crystal; space group; case; expt.; method; remark; ionization potential [eV]
tetragonal SnCdNa₂S₄; I4̄; (100)-oriented surface, 9.7 Å thick film; -; PBEsol; -; 5.7
tetragonal HgRb₂GeSe₄; I4̄; (100)-oriented surface, 15.5 Å thick film; -; PBEsol; -; 5.3
monoclinic ordered SnS₀.₅Se₁.₅; Cm; sheet, 2 ML; -; r²SCAN+rVV10; doubtful; 6.3
RhTeBr; -; S_Br in a sheet, 1 out of 12; -; mTASK; doubtful; 5.3
monoclinic Zr₃S₃Se₂Te; Cm; sheet, 1 ML; -; r²SCAN+D3(BJ); -; 5.4
orthorhombic Bi₂CsF₇; Cmmm; (100)-oriented surface, 7.3 Å thick film; -; r2SCAN; -; 6.9
CsSrCl3; P4/mbm; (100) surface, 15.5 Å film; -; HSE12s; -; 7.9
monoclinic CsSbF₄; C2; (100)-oriented surface, 11.3 Å thick film; -; r²SCAN+D3(BJ)-ATM; -; 7.0
monoclinic Zr₂Lu₂O₇; C2/m; (010)-oriented surface, 9.2 Å thick film; -; HSE06; -; 7.1
monoclinic SnTiSe₄; P2/c; sheet, 1 ML; -; LDA; -; 6.0
TeSe2; C2/m; sheet, 2 layers; -; MVS; -; 5.4
trigonal Cs₃Cl₂Br; P3̄m1; (112̄0)-oriented surface, 12.4 Å thick film; -; PBEsol+D3(BJ); -; 5.1
monoclinic MoMgO₄; C2/c; sheet, 1 ML; -; HISS; -; 10.0
tetragonal ZnCu₂I₄; I4̄2m; (101)-oriented surface, 5.3 Å thick film; -; r²SCAN+D3(BJ)-ATM; -; 5.5
tetragonal Al₂InP₂As; I4̄m2; (100)-oriented surface, 8.0 Å thick film; -; PBEsol; -; 5.4
K2CdSnS4; C2; (100) surface, 7.1 Å film; -; LDA; -; 5.6
monoclinic ZnCdMg₂O₄; Cm; (010)-oriented surface, 5.0 Å thick film; -; LDA; -; 5.7
triclinic HMnCl₃; P1̄; sheet, 2 ML; -; HSE06; not the ground state; 7.5
GaInSTe; -; neutral Vac_Te in a sheet, 36-site supercell; -; r²SCAN+D4; doubtful; 5.9
rhombohedral AlSiTe; R3̄m; sheet, 1 ML; -; EV93; -; 4.6
trigonal SnPb₂STe₂; P3m1; (112̄0)-oriented surface, 8.8 Å thick film; -; HSE06; -; 4.9
monoclinic AlGa₄N₃P₂; C2; (100)-oriented surface, 11.5 Å thick film; -; optB88-vdW; -; 5.5
Ba2CdZnO2S2; P3m1; (11-20) surface, 4.1 Å film; -; PBEsol; -; 4.4
monoclinic BiAuO₂; P2₁/m; (010)-oriented surface, 10.9 Å thick film; -; HISS; -; 5.9
columbite-type SnO₂; -; (110)-oriented surface, 11.0 Å thick film; SnO2 (P42/mnm): ionisation energy = 7.9 eV (valence band maximum relative to vacuum); BEEF-vdW; -; 7.5
RbKCaH4; I4mm; (100) surface, 6.6 Å film; -; r2SCAN; -; 4.1
monoclinic AlGa₂NAs₂; Cm; (010)-oriented surface, 7.5 Å thick film; -; HISS; -; 5.9
tetragonal ZnAu₂At₄; I4̄2m; (101)-oriented surface, 11.4 Å thick film; -; PBEsol; -; 5.1
monoclinic SbS₂; C2/m; sheet, 4 ML; -; TM; -; 4.8
LiCrGe2O6; C2/c; (001) surface, 10.2 Å film; -; r2SCAN; -; 6.2
rhombohedral Bi₂AuRb₂Cs₃; R3̄m; (101̄0)-oriented surface, 5.5 Å thick film; -; r2SCAN; -; 1.7
BiSb2GaSe6; Cm; sheet, 2 layers; -; HSE06; doubtful; 5.9